First-principles data

orthorhombic HgGaAlO₄ (mercury gallium aluminum oxide) (Imma, orthorhombic) was studied in r²SCAN, where its volume per atom equals 11.2 Å³/atom.